Calculated properties

| Crystal | Space group | Case | Method | Remark | Result |
|---|---|---|---|---|---|
| Ba2BeF6 | Fm-3m | - | HSE06 hybrid DFT | without LO-TO splitting | highest zone-center phonon 500 cm⁻¹ |
| KGeCl3 | R3c, rhombohedral | - | r2SCAN meta-GGA | - | formation energy -1.46 eV per atom |
| ThRu2Si2 | I4/mmm, tetragonal | - | r2SCAN, from the optical spectrum | - | plasma energy of the free electrons 4.48 eV |
| cubic perovskite CsTaO3 | - | - | HSE06 hybrid DFT | - | theoretical band gap 3.11 eV |
| LaSCl | P4/nmm | - | r2SCAN+D4 | - | lowest optical vibration at Γ 77 cm⁻¹; highest vibration at Γ, with the longitudinal shift 305 cm⁻¹; least principal static permittivity 10.66 |
| orthorhombic CaCl2 | Pnnm, orthorhombic | temperature: 300 | Boltzmann equation in PET-MAD, on a structure that the potential relaxed and DFT didn't | - | share of the lattice thermal conductivity that is tunnelling between modes at 300 K by the Boltzmann equation in a learned potential 13 %; share of the heat-carrying phonons' scattering that is by four-phonon collisions at 300 K by the Boltzmann equation in a learned potential 25 %; free path beyond which half of the heat is carried at 300 K by the Boltzmann equation in a learned potential 3.1 nm |
| Rb3Ag3Sn14Sb6 | Pm-3, cubic | element: Rb | r2SCAN+rVV10, harmonic | - | lowest optical phonon at Γ (negative if imaginary) by r2SCAN 22 cm⁻¹; highest phonon at Γ without the LO shift by r2SCAN 179 cm⁻¹; lowest phonon among the waves that double the cell (negative if imaginary) by r2SCAN 22 cm⁻¹; most imaginary phonon (negative, or 0 if there is none) by r2SCAN 0 cm⁻¹; top of the phonon spectrum by r2SCAN 179 cm⁻¹; mean phonon frequency by r2SCAN 101 cm⁻¹ |
| YMgIr4 | F-43m, cubic | - | r2SCAN meta-GGA | - | density 14.26 g/cm³; energy above competing phases 16 meV/atom; cohesive energy 6.31 eV/atom; states at Fermi level 0.88 per eV per atom |
| K5CdP2 | P-3m1, trigonal | - | r2SCAN meta-GGA | - | volume 40.7 Å³ per atom |
| Bi2HgTe4 | R-3m, rhombohedral | - | r2SCAN with spin-orbit coupling | - | inversion energy by r2SCAN (negative if inverted) -0.07 eV |
| RbUCl6 | R-3 | - | HSE06 hybrid DFT | - | theoretical least direct gap 3.73 eV |
| Ba2BiScO6 | Fm-3m, cubic | - | r2SCAN meta-GGA | - | electron effective mass 0.56 electron masses |